Relaxed structures from a DFT study of Cr on Al's site at the threading screw (c-type) dislocation in AlN (P63mc)

They can include metastable forms and reference structures, such as a clean host or a free molecule. Learned potentials proposed many of the starting structures, and made any amorphous part.

The defect in the dipole's cell (Al335CrN336, charge +1), relaxed in r2SCAN:
672
Lattice="17.0646 -18.8737 2.4891 20.2065 18.8737 -2.4891 0 0 9.9566" pbc="T T T"
N 26.644 11.68 -1.407
N 17.384 11.666 -1.336
N 15.869 14.307 -1.338
N 20.46 11.693 -1.2
N 23.553 11.693 -1.227
N 18.917 14.403 -1.089
Al 14.228 9.885 -1.039
N 22.01 14.402 -1.036
Al 26.671 9.881 -0.861
Al 15.799 7.221 -0.832
Al 17.353 9.877 -0.77
Al 15.802 12.521 -0.837
N 20.471 17.107 -0.768
Al 25.111 7.196 -0.733
Al 23.56 9.889 -0.682
Al 25.12 12.578 -0.665
Al 17.343 4.504 -0.559
Al 18.898 7.189 -0.648
Al 22.004 7.192 -0.614
Al 20.453 9.887 -0.65
Al 18.902 12.579 -0.618
Al 22.01 12.583 -0.564
Al 20.447 4.498 -0.463
Al 23.557 4.499 -0.507
Al 17.353 15.253 -0.487
Al 20.461 15.274 -0.37
Al 18.894 1.809 -0.233
Al 21.997 1.807 -0.22
N 34.421 1.853 -0.209
N 4.92 4.511 -0.106
N 31.218 1.828 0.032
Al 1.823 0.889 0.108
Al 4.91 0.885 0.098
N 7.983 4.616 0.092
Al 14.111 -0.921 0.197
Al 35.997 0.896 0.175
N 9.338 2.076 0.174
N 32.835 4.516 0.23
Al 26.593 -0.931 0.254
Al 7.947 0.927 0.252
Al 32.837 0.952 0.325
N 9.597 7.205 0.39
Al 15.764 -3.578 0.493
Al 25.068 -3.598 0.501
Al 6.46 3.598 0.481
N 11.15 9.881 0.52
N 11.065 -4.502 0.605
N 29.809 -4.486 0.617
N 11.161 4.505 0.581
Al 11.067 1.5 0.673
N 29.7 4.484 0.712
N 12.71 7.203 0.747
Al 12.663 -3.526 0.827
Al 29.785 -1.558 0.794
Al 7.98 6.349 0.8
Al 26.603 -6.331 0.862
Al 28.089 -3.74 0.86
Al 31.32 3.532 0.919
Al 9.451 3.774 0.879
N 28.188 7.185 0.9
N 14.257 9.895 0.862
N 12.874 1.963 1.034
N 26.633 9.874 1.039
N 7.979 -4.487 1.062
N 31.57 -1.986 1.148
N 14.282 4.554 1.09
N 15.817 7.211 1.069
N 17.361 9.901 1.129
N 15.8 12.597 1.057
Al 11.13 -6.283 1.186
Al 29.735 -6.302 1.233
N 9.565 -1.734 1.227
N 26.624 4.482 1.159
Al 11.118 6.303 1.157
N 25.083 7.185 1.164
N 23.541 9.895 1.219
N 25.09 12.594 1.237
Al 9.573 -8.988 1.331
N 17.344 4.475 1.34
Al 29.783 6.282 1.302
N 18.901 7.185 1.253
N 21.993 7.186 1.287
Al 12.669 8.993 1.301
N 20.449 9.899 1.251
N 18.9 12.614 1.282
N 21.995 12.603 1.336
N 4.903 -4.478 1.356
N 28.127 1.752 1.389
N 20.44 4.476 1.438
N 23.539 4.478 1.395
N 17.33 15.312 1.402
Al 9.565 -3.615 1.515
N 6.434 -1.776 1.535
Al 28.223 8.982 1.482
Al 14.213 11.68 1.451
N 20.44 15.303 1.528
Al 8.017 -6.299 1.56
Al 31.352 -3.731 1.61
N 15.766 1.749 1.576
N 25.048 1.774 1.586
Al 12.704 3.683 1.553
Al 14.235 6.343 1.566
Al 15.785 9.004 1.611
N 3.36 -1.771 1.683
N 34.459 -1.763 1.697
N 18.874 1.77 1.668
N 21.974 1.773 1.681
Al 28.208 3.659 1.676
Al 26.658 6.307 1.663
Al 25.103 8.986 1.731
Al 17.335 11.689 1.742
Al 26.652 11.652 1.676
Al 15.74 14.383 1.719
Al 17.332 6.297 1.809
Al 18.891 8.99 1.799
Al 21.998 8.992 1.841
Al 6.471 -3.609 1.924
Al 15.769 3.606 1.91
Al 20.441 6.294 1.916
Al 23.548 6.297 1.874
Al 20.442 11.69 1.877
Al 23.553 11.684 1.852
N 17.297 -0.929 1.988
N 20.418 -0.922 1.977
N 23.523 -0.927 2.01
N 1.81 0.925 2.008
N 4.909 0.93 2.003
Al 25.094 3.611 1.986
Al 18.87 14.389 1.993
Al 21.998 14.379 2.041
Al 3.363 -3.601 2.088
N 14.089 -0.977 2.116
N 26.582 -0.949 2.121
N 7.952 0.941 2.117
N 35.971 0.927 2.069
Al 18.878 3.601 2.074
Al 21.985 3.603 2.096
Al 7.887 -0.885 2.228
Al 10.671 -0.711 2.208
Al 29.308 0.676 2.239
Al 14.133 0.947 2.184
N 32.788 0.971 2.226
N 18.878 -14.367 2.341
N 18.868 -3.609 2.255
N 21.982 -3.611 2.267
Al 4.903 -0.91 2.347
Al 32.842 -0.947 2.284
Al 17.309 0.91 2.333
Al 26.49 0.879 2.302
Al 20.436 17.067 2.3
N 15.763 -14.353 2.444
N 20.427 -6.292 2.432
N 15.748 -3.617 2.388
N 25.09 -3.624 2.405
Al 1.817 -0.907 2.397
Al 35.989 -0.91 2.429
Al 20.417 0.91 2.368
Al 23.502 0.91 2.365
N 10.982 1.005 2.439
N 6.476 3.622 2.387
N 17.322 -11.676 2.522
N 20.431 -11.673 2.485
N 18.875 -8.983 2.519
N 21.981 -8.975 2.545
N 17.316 -6.296 2.491
N 23.54 -6.302 2.52
N 29.612 -1.057 2.545
N 23.524 -11.645 2.598
N 15.766 -8.997 2.637
N 14.202 -11.671 2.705
N 25.097 -8.997 2.719
N 14.205 -6.338 2.694
N 12.633 -3.681 2.732
N 28.165 -3.722 2.713
Al 15.735 -1.767 2.726
Al 18.86 -1.78 2.661
Al 21.964 -1.784 2.676
Al 3.366 1.786 2.686
N 9.555 3.699 2.738
N 8.024 6.327 2.7
N 26.638 -6.334 2.759
Al 25.041 -1.794 2.79
Al 6.442 1.787 2.778
Al 34.428 1.782 2.819
N 31.298 3.681 2.817
Al 17.334 -15.281 2.893
Al 20.431 -15.289 2.863
N 12.64 -8.992 2.895
Al 20.422 -4.477 2.907
Al 18.883 -12.588 3.039
N 11.075 -11.682 3.013
Al 17.323 -4.476 2.965
Al 23.52 -4.487 2.986
Al 9.495 1.855 3.045
Al 4.914 4.489 2.97
Al 14.234 -15.264 3.072
Al 15.785 -12.577 3.149
Al 21.974 -12.583 3.079
Al 17.337 -9.888 3.149
Al 20.428 -9.882 3.105
Al 18.879 -7.179 3.068
Al 21.971 -7.176 3.089
N 11.081 -6.303 3.087
N 29.765 -6.306 3.127
Al 28.048 -1.896 3.065
N 11.159 6.279 3.058
Al 23.513 -9.87 3.214
N 9.532 -8.992 3.23
Al 15.789 -7.2 3.196
Al 14.239 -4.536 3.177
Al 26.591 -4.532 3.248
Al 7.979 4.525 3.224
N 29.74 6.294 3.203
N 12.709 8.971 3.202
Al 14.232 -9.883 3.335
Al 25.062 -7.202 3.26
Al 12.722 -1.958 3.318
Al 32.902 4.541 3.275
Al 12.676 -12.576 3.397
N 9.421 -3.724 3.385
Al 31.418 1.948 3.362
N 12.671 3.525 3.45
N 28.192 8.984 3.382
N 14.258 11.67 3.35
Al 26.628 -9.882 3.459
Al 12.678 -7.199 3.484
N 7.955 -6.331 3.461
N 31.262 -3.579 3.474
N 28.093 3.716 3.528
N 14.251 6.274 3.461
Al 9.564 7.191 3.462
N 15.81 8.979 3.509
Al 11.123 -9.893 3.636
Al 28.171 -7.204 3.554
N 26.612 6.322 3.563
N 25.081 8.992 3.631
Al 11.117 9.876 3.605
N 17.361 11.69 3.638
N 26.634 11.667 3.577
N 15.803 14.398 3.604
Al 11.098 -4.513 3.671
Al 29.669 -4.536 3.712
Al 11.075 4.499 3.679
N 17.35 6.271 3.708
N 18.905 8.981 3.698
N 21.995 8.988 3.742
Al 9.566 -7.208 3.846
N 6.425 -3.577 3.834
N 10.96 -1.37 3.803
N 29.642 1.344 3.809
N 15.787 3.564 3.801
Al 29.774 4.517 3.791
N 20.445 6.276 3.815
N 23.535 6.28 3.775
Al 12.663 7.188 3.838
N 20.447 11.703 3.779
N 23.545 11.699 3.753
N 25.075 3.58 3.892
Al 14.224 9.878 3.941
N 18.881 14.425 3.898
N 22.002 14.408 3.943
N 3.335 -3.573 3.988
N 18.886 3.575 3.972
N 21.982 3.576 3.995
Al 28.221 7.202 3.971
Al 30.938 -1.781 4.098
N 7.901 -0.867 4.075
N 14.123 0.866 4.098
Al 14.197 4.487 4.144
Al 15.776 7.191 4.146
Al 26.662 9.876 4.121
Al 15.779 12.574 4.111
Al 7.966 -4.594 4.18
Al 9.285 -2.055 4.208
N 4.879 -0.877 4.246
N 32.681 -0.908 4.205
N 17.306 0.878 4.226
N 26.555 0.877 4.151
Al 25.091 7.217 4.249
Al 17.337 9.885 4.201
N 20.465 17.109 4.199
N 1.786 -0.879 4.296
N 35.923 -0.882 4.322
N 20.422 0.883 4.267
N 23.513 0.882 4.264
Al 12.452 1.763 4.25
Al 27.97 2.022 4.304
Al 26.612 4.587 4.271
Al 18.883 7.19 4.328
Al 20.442 9.893 4.327
Al 23.551 9.897 4.298
Al 25.117 12.582 4.313
Al 4.9 -4.503 4.435
Al 17.312 4.495 4.416
Al 21.991 7.198 4.365
Al 18.886 12.592 4.358
Al 22.003 12.588 4.414
Al 20.429 4.5 4.514
Al 23.535 4.506 4.473
Al 17.31 15.297 4.477
N 15.801 -1.823 4.621
N 18.886 -1.809 4.56
N 21.991 -1.809 4.575
N 3.386 1.812 4.585
Al 15.704 1.803 4.595
Al 20.452 15.278 4.604
Al 6.433 -1.808 4.673
N 25.098 -1.809 4.687
Al 34.298 -1.794 4.694
N 6.522 1.81 4.679
Al 18.856 1.809 4.738
Al 25.056 1.815 4.713
N 34.464 1.823 4.711
N 17.321 -15.256 4.792
N 20.432 -15.259 4.763
N 20.438 -4.496 4.807
Al 3.347 -1.808 4.766
Al 21.967 1.812 4.765
N 18.881 -12.573 4.939
N 17.328 -4.504 4.864
N 23.555 -4.502 4.887
N 28.166 -1.931 4.869
N 9.702 1.858 4.902
N 4.944 4.502 4.872
N 14.206 -15.247 4.965
N 15.767 -12.566 5.048
N 21.988 -12.568 4.98
N 17.33 -9.89 5.048
N 20.436 -9.879 5.006
N 18.883 -7.19 4.969
N 21.992 -7.185 4.99
N 23.541 -9.874 5.113
N 15.787 -7.224 5.095
N 14.264 -4.614 5.073
N 26.665 -4.541 5.141
Al 17.341 -0.881 5.06
Al 20.432 -0.882 5.056
Al 23.532 -0.882 5.095
Al 1.832 0.887 5.084
Al 4.942 0.882 5.086
Al 36.012 0.889 5.136
N 8.061 4.517 5.114
Al 17.333 -17.084 5.202
N 14.211 -9.874 5.233
N 25.102 -7.208 5.157
N 12.909 -2.075 5.151
Al 14.302 -0.925 5.223
Al 26.698 -0.938 5.199
Al 8.133 0.923 5.181
N 31.589 2.073 5.194
N 32.911 4.613 5.173
N 12.656 -12.537 5.288
Al 18.885 -3.576 5.334
Al 21.986 -3.579 5.345
Al 32.972 0.925 5.331
Al 18.885 -14.388 5.419
N 26.664 -9.893 5.358
N 12.647 -7.205 5.386
N 9.613 7.197 5.36
Al 15.788 -14.382 5.521
N 11.091 -9.889 5.536
N 28.22 -7.223 5.453
Al 20.433 -6.274 5.512
Al 15.789 -3.593 5.454
Al 25.091 -3.586 5.488
Al 6.483 3.582 5.476
N 11.159 9.887 5.505
Al 17.341 -11.687 5.6
Al 20.432 -11.682 5.563
Al 18.886 -8.98 5.597
Al 21.977 -8.973 5.627
Al 17.339 -6.283 5.565
Al 23.534 -6.281 5.602
N 29.756 -4.566 5.603
N 11.086 -4.504 5.569
Al 29.931 1.355 5.605
N 11.18 4.502 5.573
Al 23.516 -11.668 5.687
Al 15.798 -8.997 5.717
N 9.536 -7.203 5.747
Al 11.181 -1.498 5.653
N 29.752 4.505 5.685
N 12.707 7.192 5.734
Al 14.241 -11.668 5.779
Al 25.078 -8.99 5.799
Al 14.267 -6.346 5.787
Al 26.631 -6.305 5.835
Al 28.181 -3.549 5.81
Al 9.583 3.529 5.8
Al 8.021 6.296 5.772
N 14.262 9.883 5.84
Al 12.797 -3.771 5.86
N 28.193 7.199 5.872
Al 12.68 -8.992 5.973
N 9.372 -1.962 6.02
N 30.832 -1.897 6.001
Al 31.452 3.751 5.954
N 14.268 4.486 6.026
N 15.811 7.189 6.042
N 26.645 9.895 6.021
N 15.845 12.548 6.012
Al 11.13 -11.676 6.097
N 7.964 -4.553 6.083
N 28.171 1.872 6.146
Al 11.116 6.285 6.148
N 25.09 7.197 6.15
N 17.369 9.878 6.101
Al 11.129 -6.301 6.151
Al 29.715 -6.319 6.227
N 12.681 1.736 6.193
N 26.642 4.515 6.173
N 18.904 7.178 6.229
N 20.454 9.895 6.229
N 23.547 9.9 6.198
N 25.104 12.605 6.212
Al 9.575 -8.991 6.307
N 4.899 -4.471 6.335
N 17.345 4.477 6.319
Al 29.787 6.303 6.273
N 21.998 7.184 6.266
Al 12.674 8.986 6.28
N 18.914 12.604 6.26
N 22.007 12.603 6.314
N 20.448 4.473 6.416
N 23.551 4.472 6.374
Al 14.238 11.667 6.419
N 17.379 15.328 6.391
Al 9.543 -3.679 6.542
Al 31.236 -3.678 6.483
N 15.815 1.776 6.499
Al 12.681 3.617 6.481
Al 14.23 6.299 6.52
Al 28.23 8.994 6.459
N 20.473 15.306 6.503
Al 8.01 -6.341 6.563
N 6.48 -1.747 6.568
N 34.38 -1.714 6.618
N 18.895 1.773 6.64
N 25.134 1.755 6.609
Al 28.233 3.639 6.616
Al 15.787 8.986 6.584
N 3.369 -1.767 6.666
N 22.004 1.771 6.665
Al 26.669 6.325 6.654
Al 25.113 8.998 6.711
Al 17.362 11.652 6.72
Al 26.678 11.685 6.653
Al 15.852 14.274 6.716
Al 17.335 6.295 6.787
Al 18.9 8.979 6.776
Al 22.005 8.991 6.819
Al 23.568 11.689 6.829
Al 6.476 -3.604 6.903
Al 15.776 3.61 6.887
Al 20.446 6.292 6.893
Al 23.557 6.296 6.851
Al 20.457 11.684 6.855
N 17.342 -0.928 6.966
N 20.444 -0.921 6.957
N 23.558 -0.926 6.992
N 1.835 0.927 6.984
N 4.951 0.932 6.981
N 36.014 0.947 7.043
Al 18.886 3.602 7.049
Al 25.118 3.606 6.962
Al 18.917 14.374 6.968
Al 22.025 14.377 7.019
N 17.34 -17.058 7.1
Al 3.363 -3.598 7.07
N 26.728 -0.953 7.12
N 14.298 -0.939 7.088
N 8.157 0.977 7.101
Al 21.998 3.601 7.076
N 18.884 -3.609 7.235
N 21.998 -3.61 7.245
Al 8.116 -0.945 7.173
Al 11.573 0.719 7.178
Al 14.36 0.888 7.195
Al 26.752 0.934 7.212
N 33.015 1.063 7.212
N 18.889 -14.37 7.32
Al 4.938 -0.908 7.327
Cr 30.388 -0.887 7.329
N 30.241 0.757 7.275
Al 17.349 0.913 7.307
Al 20.442 0.911 7.345
Al 23.559 0.909 7.339
Al 20.517 17.068 7.287
N 15.779 -14.357 7.419
N 20.437 -6.294 7.411
N 15.772 -3.619 7.36
N 25.117 -3.613 7.387
N 11.269 -0.998 7.414
Al 1.829 -0.906 7.372
Al 36.015 -0.893 7.381
N 6.498 3.619 7.371
N 17.332 -11.676 7.499
N 20.442 -11.678 7.464
N 18.883 -8.986 7.497
N 21.993 -8.983 7.526
N 17.327 -6.299 7.467
N 23.553 -6.298 7.501
Al 33.106 -0.699 7.495
N 23.551 -11.673 7.583
N 15.776 -8.988 7.617
Al 18.888 -1.78 7.643
N 14.226 -11.641 7.678
N 25.108 -8.996 7.697
N 14.222 -6.324 7.688
N 26.666 -6.324 7.729
N 12.692 -3.696 7.719
N 28.246 -3.646 7.732
Al 15.808 -1.783 7.747
Al 21.99 -1.782 7.652
Al 25.106 -1.772 7.732
Al 3.393 1.787 7.66
Al 6.513 1.77 7.713
N 9.612 3.682 7.706
N 8.039 6.339 7.663
Al 20.445 -15.292 7.84
N 31.331 3.676 7.822
Al 17.344 -15.285 7.871
N 12.646 -8.981 7.873
Al 17.338 -4.481 7.94
Al 20.435 -4.478 7.885
Al 34.538 1.863 7.853
Al 14.248 -15.265 8.025
Al 18.891 -12.589 8.017
N 11.091 -11.663 8
Al 18.887 -7.181 8.047
Al 23.539 -4.479 7.962
Al 12.753 -1.85 8.02
Al 4.926 4.483 7.951
N 11.164 6.303 8.049
Al 15.793 -12.575 8.122
Al 21.987 -12.591 8.06
Al 17.343 -9.887 8.128
Al 20.435 -9.885 8.084
Al 21.982 -7.179 8.066
N 11.087 -6.278 8.052
N 29.788 -6.29 8.132
Al 28.152 -1.867 8.148
Al 31.462 1.858 8.146
Al 23.528 -9.884 8.19
N 9.538 -8.973 8.208
Al 15.801 -7.194 8.183
Al 25.08 -7.196 8.229
Al 14.269 -4.52 8.205
Al 26.635 -4.516 8.18
Al 8.008 4.539 8.153
N 29.738 6.267 8.176
N 12.712 8.988 8.179
Al 14.243 -9.865 8.315
Al 9.523 1.96 8.296
Al 32.923 4.531 8.296
N 14.271 11.675 8.318
Al 12.714 -12.524 8.381
Al 26.635 -9.888 8.436
N 31.471 -3.67 8.392
N 9.577 -3.522 8.439
N 12.824 3.725 8.351
N 14.291 6.33 8.421
Al 9.567 7.199 8.445
N 28.196 8.975 8.36
Al 12.682 -7.187 8.457
Al 28.187 -7.192 8.541
N 7.997 -6.273 8.457
N 28.201 3.513 8.534
N 15.822 8.996 8.485
Al 11.127 -9.876 8.617
Al 11.147 4.513 8.638
N 26.647 6.275 8.551
N 25.096 8.98 8.609
Al 11.12 9.886 8.58
Al 11.172 -4.496 8.667
Al 29.786 -4.496 8.681
N 17.363 6.279 8.689
N 23.549 6.271 8.75
N 18.917 8.974 8.678
N 22.004 8.982 8.72
Al 9.584 -7.187 8.837
N 6.461 -3.562 8.794
N 11.284 1.374 8.776
N 15.819 3.578 8.797
Al 29.812 4.49 8.777
N 20.457 6.273 8.794
Al 12.679 7.206 8.804
N 30.1 -1.291 8.918
N 18.907 3.574 8.949
N 25.1 3.565 8.859
N 3.363 -3.572 8.968
N 14.341 0.869 9.043
N 22.002 3.573 8.975
Al 28.233 7.191 8.959
Al 8.051 -4.486 9.136
N 8.127 -0.864 9.087
N 26.704 0.858 9.143
Al 14.279 4.595 9.142
Al 9.798 -1.761 9.242
N 4.947 -0.874 9.22
N 17.363 0.878 9.206
N 20.449 0.88 9.243
N 23.553 0.873 9.234
Al 12.959 2.057 9.178
Al 26.666 4.514 9.227
Al 31.778 -2.051 9.302
N 1.843 -0.874 9.269
N 36.056 -0.86 9.278
N 33.113 -0.783 9.298
Al 4.936 -4.493 9.41
N 18.863 -1.807 9.544
Al 28.136 1.91 9.507
Al 6.548 -1.802 9.587
N 15.724 -1.807 9.649
N 21.981 -1.811 9.552
N 25.083 -1.822 9.631
N 3.364 1.816 9.559
N 6.448 1.826 9.608
Al 15.811 1.81 9.636
Al 25.11 1.806 9.641
N 20.445 -15.259 9.74
Al 3.402 -1.806 9.737
N 17.335 -15.25 9.772
N 17.304 -4.496 9.843
N 20.425 -4.494 9.785
Al 34.559 -1.805 9.776
N 14.236 -15.204 9.931
N 18.884 -12.568 9.917
N 18.873 -7.185 9.947
N 23.539 -4.505 9.863
N 12.539 -1.856 9.878
N 21.993 -12.572 9.96
N 15.774 -12.548 10.022
N 17.325 -9.876 10.027
N 20.433 -9.878 9.984
N 21.984 -7.186 9.966
Al 17.306 -0.879 10.05
Al 20.421 -0.884 10.034
N 23.539 -9.876 10.087
N 15.762 -7.194 10.08
N 25.09 -7.218 10.129
N 26.617 -4.584 10.076
N 14.184 -4.514 10.096
N 28.081 -1.988 10.052
Al 23.522 -0.888 10.064
Al 17.366 -17.077 10.184
N 14.206 -9.869 10.214
N 12.661 -12.546 10.281
N 26.665 -9.884 10.336
Al 18.87 -3.576 10.312
Al 21.973 -3.58 10.323
Al 18.897 -14.383 10.398
N 12.633 -7.196 10.355
N 28.222 -7.199 10.44
Al 15.807 -14.354 10.498
Al 20.435 -11.682 10.541
N 11.088 -9.89 10.515
Al 17.328 -6.274 10.548
Al 20.426 -6.273 10.489
Al 17.344 -11.675 10.578
Al 18.883 -8.975 10.575
Al 21.975 -8.974 10.602
Al 23.524 -6.285 10.576
Al 23.521 -11.67 10.656
Al 15.787 -8.979 10.697
N 9.539 -7.195 10.734
Al 14.244 -11.663 10.764
Al 25.072 -8.995 10.775
Al 14.225 -6.291 10.759
Al 12.676 -8.982 10.952
Al 11.126 -11.681 11.072
N 17.326 -17.05 12.084
